Computed values

r2SCAN+D3(BJ)-ATM predicts that a (11-20)-oriented Sn3P4 surface in #166 (8.2 Å film) has an ionization potential of 4.82 eV.
r2SCAN+SOC predicts that a neutral Pt vacancy in Pt2CuAl in I4/mmm (32-atom cell) has a density of states within about 0.4 eV of the Fermi level of 0.258 states/eV per atom.
r2SCAN+D3(BJ) gives a P-for-Se substitution (P_Se) (site 1 of 7) in Hf4SnS3Se7 in #156 (14.3% P) (remark: doubtful) a net spin moment of the cell of 0.102 μB and a largest spin moment on one atom of 0.042 μB.
r2SCAN meta-GGA gives an Al-for-Zn substitution (Al_Zn) in MgZnS2 in #31 (1 in 16) a substitution energy of 1.34 eV.
DFT (PBEsol) gives a neutral P-on-Ir antisite in La2RuIrP2O2 in P-4m2 (32-atom cell) a density of states within about 0.4 eV of the Fermi level of 0.206 states/eV per atom.
r2SCAN meta-GGA gives a neutral Co vacancy (V_Co) in LaCoN3 in #12 (30-atom cell, from the pure elements) a formation energy of 0.98 eV.
N12 predicts that a sheet of Ac2SiBr2 in P-3m1 (1 layer) has an ionization potential of 4.51 eV.
r2SCAN meta-GGA gives a (100)-oriented Ta2WSi2 surface in #127 (13.1 Å film) a density of states within about 0.2 eV of the Fermi level of 0.381 states/eV per atom.
optB86b-vdW gives a sheet of Sn2ZnO3 in Pmmn (2 layers) an ionization potential of 4.61 eV.
DFT (PBEsol) predicts that In2Al3P5 in #5 has a bulk modulus of 79 GPa.
vdW-DF2 gives a (100) slab of Ni2AgSn (about 9 Å thick ({0001} on the underlying hexagonal axes), with Sb for the outermost Sn) a density of states within about 0.2 eV of the Fermi level of 0.682 states/eV per atom.
optB88-vdW predicts that a neutral Pt vacancy (V_Pt) (9-fold site) in CaPt3P in #6 (30-atom cell, from the pure elements) (remark: doubtful: it includes the strain energy of another functional's geometry) has a formation energy of 1.10 eV.
r2SCAN meta-GGA predicts that Mn3CoAl4 in #123 has a lattice constant a of 2.761 Å and a lattice constant c of 13.54 Å.
MACE-MPA-0 (machine-learned potential) predicts that Zn on a lattice site (Zn_Mn) in Mn in #225 (1 in 27) has a substitution energy of 0.31 eV.
HSE06 hybrid DFT gives a (11-20)-oriented BaSrAu4 surface in #191 (9.5 Å film) a density of states within about 0.2 eV of the Fermi level of 0.339 states/eV per atom.
DFT (PBEsol) predicts that a Ta-for-In substitution (Ta_In) in Pd3In in #221 (1 in 8) has a density of states within about 0.4 eV of the Fermi level of 0.648 states/eV per atom.
GW (G0W0 from r2SCAN) predicts that rock-salt LaN has a calculated band gap of 0.29 eV.
r2SCAN+SOC predicts that TbNi2Si2 in #139 has a density of states within about 0.2 eV of the Fermi level of 0.643 states/eV per atom, a largest spin moment on one atom of 5.870 μB and a largest orbital moment on one atom, in size of 0.397 μB.
HSE06 hybrid DFT gives a (100) slab of PdAg3 (about 12 Å thick ({0001} on the underlying hexagonal axes), with Au for the outermost Ag) a calculated band gap of 0.00 eV.
r2SCAN meta-GGA gives a (100)-oriented InGa2As2Sb surface in #44 (8.4 Å film) an electron affinity of 3.78 eV.
r2SCAN meta-GGA gives a Cr-for-Sn substitution (Cr_Sn) in L12 Ni3Sn in #221 (1 in 8) a substitution energy of 0.99 eV.
HSE06+D3 gives a 2D sheet of TeSe2 in #166 (5 layers) an ionization potential of 5.80 eV.
r2SCAN meta-GGA gives a (110)-oriented Al2NP surface in #26 (12.0 Å film) an electron affinity of 3.47 eV.
r2SCAN+rVV10 predicts that Hf2S3Se in Pm (remark: doubtful) has a mean electron effective mass of 0.58 electron masses.
HSE12s predicts that a (10-10) slab of Sc2Co3Al (about 9 Å thick (on the ordered crystal's own axes), with Ni for the outermost Co) (remark: doubtful) has a work function of 3.17 eV.
r2SCAN meta-GGA gives a neutral Co-on-Sr antisite in Sr2CoGe2O7 in P-421m (48-atom cell, from the pure elements) a formation energy of 6.65 eV.
r2SCAN meta-GGA gives TaNbMo2C3 in R3m a lattice constant a of 3.115 Å and a lattice constant c of 29.75 Å.
HSE06 hybrid DFT gives Ta3IrRh2 in #123 a density of states within about 0.2 eV of the Fermi level of 0.643 states/eV per atom.
PET-OMat-S (machine-learned potential) predicts that a Se-for-As substitution (Se_As) in BaAg4As2 in #136 (1 in 8) has a substitution energy of -0.75 eV.
r2SCAN+D3(BJ) predicts that Ni2CuTe4S2 in #8 (remark: doubtful: the cell and its end members may not have kept one structure) has an energy of mixing from Ni2CuTe6 and Ni2CuS6 in the C2/m structure of 29.69 meV/atom.
r2SCAN meta-GGA predicts that K2Li2HfSe4 in #12 (remark: doubtful) has a mean electron effective mass of 0.48 electron masses.
HSE06 hybrid DFT gives a (010)-oriented Ca2AlSi surface in #38 (11.1 Å film) a calculated band gap of 0.00 eV.